DFT results

[B2GP-PLYP-D3(BJ)//ωB97X-D3(BJ)] electron-impact fragmentation of RuOF gas into the cation RuF⁺ and the atomic anion O⁻ (remark: not checked against measurements; a ground state's spin is unsure; spin-contaminated): thermochemical threshold energy at 0 K = 12.18 eV
[r2SCAN ΔSCF on r2SCAN+rVV10 geometries] adsorbate-free Ir(111), Cl atom (bonded to Si, and to Ir of the surface; Cl-Si 2.18 Å, Cl-surface Ir 2.49 Å) of intact adsorbed SiHCl3, areal coverage of 0.98 per square nanometer (remark: not checked against measurements; partly dissociated, with a bond stretched by over 18%; at best metastable, as a reacted form is lower): core-level Cl 2p3/2 binding-energy shift (relative to Cl bonded to Si in gaseous SiHCl3, after adding the adsorbate-free surface's work function) = -2.11 eV, initial-state part of the Cl 2p3/2 shift (relative to Cl bonded to Si in gaseous SiHCl3, after adding the adsorbate-free surface's work function) = 0.95 eV, final-state (screening) part of the Cl 2p3/2 shift (relative to Cl bonded to Si in gaseous SiHCl3, after adding the adsorbate-free surface's work function) = -3.06 eV
[HSE06-D3//r2SCAN+rVV10] NH3 adsorbed on fluorinated rutile GeO2(110), with 5.6 terminal F and 5.6 bridging F per nm², coverage 0.93 per nm², intact (remark: not checked against measurements; depends on the slab's thickness): adsorption energy (negative if bound) = -0.33 eV
[rev-vdW-DF2] reaction RuCp2(g) + 9 O2(g) → Ru(s) + 8 CO2(g) + 2 CO(g) + 5 H2(g) (remark: this method missed its lab check, putting depositions too far uphill): electronic reaction energy = -34.25 eV, reaction free energy with each gas at 1 bar (200 °C) = -37.91 eV, reaction free energy with each gas at 1 bar (300 °C) = -38.53 eV, reaction free energy with each gas at 1 bar (400 °C) = -39.16 eV